Task: estimate the optB86b-vdW result for rhombohedral LiNbS3 (space group R3c, no. 161) (at 16 GPa) (remark: doubtful: it includes the strain energy of another functional's geometry).
Answer: ΔH relative to R-3c -119.0 meV per atom